| compound | symmetry | method | energy of formation [eV/atom] |
|---|---|---|---|
| NF3·HF | Cm | r2SCANh | -0.85 |